Computed values

When Cd₆S₅Se (#8) is calculated with RPBE, the theoretical min. direct gap is 1.101 eV.

When YLuTa₂O₈ (#5) (+3% [010] uniaxial strain) is calculated with r²SCAN, the theoretical min. direct gap is 4.777 eV.